{"formula": "one Sc atom on suspended single-layer 1T-HfS₂ with a closest-spaced pair of V_S, one per face", "xc": "HSE06+rVV10 on r²SCAN+rVV10 geometries", "remark": "not checked against measurements", "permeation barrier across the sheet, referenced to the landing site [eV]": 1.80}
{"formula": "single Zr atom on suspended h-BN monolayer with a tetravacancy centred on one N whose 6 edge atoms are each terminated by one H", "xc": "r²SCAN+rVV10", "remark": "not checked against measurements; assumes that the spin changes freely", "permeation barrier across the sheet, referenced to the landing site [eV]": 1.06}